Within optB88-vdW//rev-vdW-DF2, an adlayer of atomic F on W(110) (1.14 nm² cell) is found to have an E_form per adsorbate (mean, 0.9 nm⁻², F2(g) reference) of -3.95 eV, an E_form per adsorbate (mean, 2.6 nm⁻², F2(g) reference) of -4.00 eV, an E_form per adsorbate (mean, 5.3 nm⁻², F2(g) reference) of -4.03 eV, an E_form per adsorbate (mean, 7.9 nm⁻², F2(g) reference) of -4.02 eV, an E_form per adsorbate (mean, 10.5 nm⁻², F2(g) reference) of -3.98 eV and an E_form per adsorbate (mean, 14.1 nm⁻², F2(g) reference) of -3.91 eV.

an isolated pair of neutral Cr and In atoms (lowest electronic state found, spin-unrestricted) was studied in scalar-relativistic r2SCAN, where its net number of unpaired electrons at 0.3 Å equals 3, its net number of unpaired electrons at 0.35 Å equals 1, its net number of unpaired electrons at 0.4 Å equals 1, its net number of unpaired electrons at 0.45 Å equals 1, its net number of unpaired electrons at 0.5 Å equals 3 and its net number of unpaired electrons at 0.6 Å equals 3.

Within HSE06 on r2SCAN geometries, an O atom (bonded to 2 Ga and 1 Zn; 3.41 Å from the defect) at an O vacancy holding one H (charge -1; as H on metal; the missing O was bonded to 2 In, 1 Ga and 1 Zn; nearest metals Zn at 1.8 Å, In at 1.8 Å, Ga at 1.9 Å, In at 2.7 Å and Ga at 3.3 Å) in a-InGaZnO4 cooled at a rate of 270 × 10¹² K/s (remark: such values missed their lab check; a learned potential made the glass; it may ionize in a larger cell; metals trap two of the electrons, and in HSE06 such forms are almost never as stable as charge +1; includes a lasting rearrangement of the glass) is found to have a ¹⁷O QCC (C_Q) of 5.01 MHz.

The Zn_i defect in α-molybdenum ditelluride was studied in r2SCAN+rVV10 with HSE06 band edges (remark: a lower state may be missing), where its ZPL (e⁻ capture at q = +2) equals 0.70 eV, its lattice relaxation energy for electron capture by the +2 charge state equals 0.03 eV and its FWHM at room temperature of the luminescence from electron capture by a centre of charge +2 equals 0.09 eV.

Within r2SCAN+rVV10, Sn(NMe2)4 adsorbed on Ru(0001), with a quarter layer of O in hcp hollows (2×2) (adsorbed as the whole molecule, 0.99 per square nanometre) (remark: at best metastable, as a reacted form is lower in r2SCAN+rVV10; a bond of the surface opens) is found to have an adsorption-induced deformation energy of the surface of 0.67 eV, an E(adsorbate in adsorbed geometry) − E(relaxed free adsorbate) of 2.56 eV, an adsorbate-slab interaction energy, excluding deformation energies of -6.35 eV and a nonlocal dispersion component of E_ads of -1.49 eV.

Within ωB97M-V//ωB97X-D3(BJ), RuO(OH)⁻(g) → RuO⁻(g) + OH(g) (remark: not checked against measurements; a ground state's spin is unsure) is found to have a reaction energy for dissociation at 0 K of 4.10 eV.

The reaction Cl* + H* → HCl(g) (recombinative desorption) at the two atoms of the upper terrace's last dimer (Si-Cl and Si-H) on otherwise H-covered Si(001)-(2×1) with SB steps (rebonded) (4.73 nm² supercell) was studied in r2SCAN+rVV10 (remark: not checked against measurements; a bare dimer is flat rather than buckled in some state), where its E_rxn to fully separated products equals 2.94 eV, its ΔE_rxn (adsorbed products, before desorption) equals 2.69 eV and its energy of desorption of the gaseous product equals 0.25 eV.

Within DD-PBE0 on HSE06 geometries, C on O's site in rutile SnO2 (P42/mnm) (charge -1, spin 1/2, about C2v symmetry, nucleus: O with 3 Sn at 2.03 to 2.10 Å, 3.0 Å from the atom with the most spin, mean of 4 alike) is found to have a ¹⁷O A_iso of -9.40 MHz, an anisotropic ¹⁷O hyperfine coupling constant b (A∥ = a + 2b) of -2.37 MHz, a ¹⁷O CQ of 6.38 MHz and an atomic spin population (Voronoi partitioning) of 0.016 electrons.